DFT results

* hardystonite (Ca$_{2}$ZnSi$_{2}$O$_{7}$): DFT-LDA ε$_{∞}$ 3.12